DFT results

r²SCAN gives ZnAgCaBa (space group F4̄3m) a nearest-neighbour Ba–Ag distance of 3.38 angstrom, a nearest-neighbour Ba–Zn distance of 3.38 angstrom and a nearest-neighbour Ca–Ag distance of 3.38 angstrom.

r²SCAN predicts that GaCu₂Y₂ (space group Immm) has a dNN(Cu–Cu) of 2.52 angstrom, a nearest-neighbour Cu–Ga distance of 2.55 angstrom and a nearest-neighbour Y–Cu distance of 2.96 angstrom.